First-principles data

cadmium cyanamide in R3̄m by r²SCAN => vibrational free energy (50 K) 97 meV/atom, vibrational free energy (100 K) 94 meV/atom, vibrational free energy (200 K) 83 meV/atom, vibrational free energy (298 K) 65 meV/atom, vibrational free energy (600 K) -24 meV/atom, vibrational free energy (1000 K) -192 meV/atom